Task: estimate the PBEsol result for O in an interstitial site of the (112) symmetric tilt grain boundary about [11̄0] in θ-CuAl₂ (solute coverage of one atom per 0.83 nm²) (remark: not checked against measurements).
Answer: segregation energy from an interstitial site in bulk CuAl2 (negative if bound) (most stable site) -0.15 eV